Calculated properties

Task: estimate the r2SCAN molecular dynamics result for one impact of a neutral 50 eV Ar atom on Si(100)-2×1 fully covered by H-Si-Si-H dimers (incident at 75° from the normal, on a line that passes 1.98 Å from H 1.4 Å above the top and 1.01 Å from H 1.4 Å above the top, slab at 0 K) (remark: not checked against measurements; one trajectory, not a mean).
Answer: kinetic energy of the reflected Ar 30.27 eV, share of its energy that the reflected Ar keeps 60.5 %, exit angle of the reflected Ar (from the normal) 74 degrees and scattering angle of the reflected Ar (from its incident direction) 31 degrees